HSE06 (partly with r2SCAN force constants) + T-matrix and Boltzmann transport gives the point defect Li<sub>Ga</sub> in rhombohedral IGZO (ZnInGaO<sub>4</sub>) [R3m] (ordered structure, charge state -2, phonon-carrier scattering neglected, defect concentration 1×10²⁰ cm⁻³, directionally averaged) (remark: the same calculation in r2SCAN missed its lab check on dopants that give free carriers; the defect's scattering is probably a little low; the real, disordered material conducts heat much less well) a lattice thermal conductivity κ<sub>L</sub> at 300 K including only the force-constant perturbation of the defect of 20.3 W m-1 K-1.

r2SCAN+rVV10 gives t-Hf<sub>0.5</sub>Zr<sub>0.5</sub>O<sub>2</sub>:Mg (P42/nmc) with 3.12% Mg on the cation sublattice and 1.56% charge-compensating V_O on the O sublattice (on a (111) polar-phase template at +3% epitaxial strain, in its own energetically favored orientation, one Zr<sub>16</sub>Hf<sub>15</sub>MgO<sub>63</sub> quasirandom configuration) (remark: not checked against measurements; the tetragonal cell is distorted, and is tetragonal only on average) a mean high-frequency relative permittivity of 4.80.